DFT results

| formula | symmetry | system | functional | result | observed |
|---|---|---|---|---|---|
| Sc2SeTe | P63/mmc, No. 194 | - | DFT-HSE06 | density of states within about 0.2 eV of the Fermi level 0.296 states/eV per atom | - |
| rock-salt BaO | Fm-3m, No. 225 | 4 GPa | MN15-L | calculated smallest direct gap 1.833 eV | BaO (NaCl type, Fm-3m) at ambient pressure: smallest direct gap = 3.98 eV (single crystal, 2 K, direct gap at X point) |